DFT results

crystal & symmetry & system & functional & remark & surface energy [J/m^2] \\
\hline
LiSr2Fe2N3 & C2/c & (111) surface & DFT (r2SCAN) & - & 0.79 \\
NdFeGe$_{2}$ & P2$_{1}$/m & (100) slab & DFT (r2SCAN) & - & 1.02 \\
SbTe$_{2}$ & P-3m1 & (11-20) slab & r²SCAN+rVV10 & perhaps lowered by a distortion & 0.29 \\
YZr$_{3}$Ir$_{2}$ & Fd-3m & (100) slab & DFT (r2SCAN) & - & 1.62 \\
AlSb & F-43m & (331) slab & r²SCAN+rVV10 & may be polar & 0.98 \\
La$_{4}$GeTe$_{3}$ & I4/mmm & (101) slab & DFT (r2SCAN) & - & 0.67 \\
Hg4Se3S & Pmn21 & (010) surface & r²SCAN+rVV10 & perhaps lowered by a distortion & 0.27 \\
Na$_{2}$ZnIn$_{3}$ & R-3m & (01-12) slab & DFT (r2SCAN) & - & 0.45 \\
LiVF$_{3}$ & R3c & (11-26) slab & r²SCAN+U & may be polar & 0.93 \\
Mn$_{3}$Co$_{4}$Ge & R-3m & (11-23) slab & DFT (r2SCAN) & - & 2.34 \\
antiperovskite Ca$_{3}$SbN & - & (110) slab & DFT (r2SCAN) & - & 1.01 \\
Mn$_{8}$Co & I4/mmm & (001) slab & DFT (r2SCAN) & - & 1.74 \\
Sr$_{3}$SiO$_{5}$ & I4/mcm & (100) slab & DFT (r2SCAN) & - & 1.13 \\
Sc$_{3}$CuAl$_{3}$Si$_{2}$ & P-62m & (21-31) slab & DFT (r2SCAN) & - & 1.48 \\
CaNiIn$_{2}$ & Cmcm & (130) slab, no spin & r²SCAN+rVV10 & - & 1.04 \\
Ho3TlN & Pm-3m & (110) surface & DFT (r2SCAN) & - & 1.45 \\
Sc$_{4}$C$_{3}$ & I-43d & (100) slab & DFT (r2SCAN) & - & 1.89 \\
ordered Zr$_{0.5}$Ti$_{0.5}$S$_{3}$ & Pm & (10-3) slab & r²SCAN+rVV10 & - & 0.35 \\
CaY2O2 & I4/mmm & (001) surface & r²SCAN+rVV10 & - & 0.77 \\
MoAl5 & R-3c & (11-26) surface & DFT (r2SCAN) & - & 1.55 \\
Li$_{2}$(OH)I & Pnma & (102) slab & r²SCAN+rVV10 & - & 0.31 \\
LiMg3Pb2 & Pn-3m & (111) surface & DFT (r2SCAN) & - & 0.50 \\
ZnSiAsP & I2$_{1}$2$_{1}$2$_{1}$ & (110) slab & DFT (r2SCAN) & - & 0.86 \\
K$_{2}$Zn$_{6}$O$_{7}$ & Pnnm & (011) slab & DFT (r2SCAN) & - & 0.93 \\